Simulation summary

Hg4SnTe4Se (space group Cm, No. 8) by HSE06 -> average distance from the Hg site to its 4 nearest neighbors 2.823 angstrom
Hg2Ge2Sb3P (space group C2, No. 5) by r²SCAN -> average distance from the Hg site to its 4 nearest neighbors 2.747 angstrom